Simulation summary

## Al2InGaO6 [P-3m1], (10-10) surface, 10.9 Å film
revPBE results
ionisation energy: 5.67 eV